Q: What does HSE06@PBE give for Hg1 Mg3 S2 Se2 in Pmm2?
A: The computed band gap is 2.28 eV.